First-principles data

ordered Ga0.25Al0.75P0.5Sb0.5 (P-4m2) by r²SCAN+D4+SOC → hole mass (harmonic mean over directions) 0.228 m_e
YBiS2Se (P2/m) by HSE06+D3(BJ) → energy of formation -1.4 eV per atom